(OH + H)/Ge(100)-(2×1) (one pair per dimer, all OH on one side of the row), surface Ge atom (bonded to H and 2 Ge, and to O of the adsorbate; 1.5 Å below the adsorbate-free surface's top heavy atom) beside reacted O2 (inserted into a surface Ge-Ge bond), surface concentration Γ = 0.78 nm⁻² by r²SCAN ΔSCF on r²SCAN+rVV10 geometries (remark: a 3p hole stands in for the 3d one; other products may be lower) => Ge 3d5/2 binding energy (referenced to the vacuum level of the adsorbate-free surface, calibrated to one measured line) 34.48 eV, Ge 3d5/2 core-level shift with respect to the substrate line 0.64 eV, Ge 3d5/2 XPS shift due to initial-state effects, measured from the substrate's own peak 0.19 eV, final-state contribution to the Ge 3d5/2 core-level shift relative to the substrate peak 0.45 eV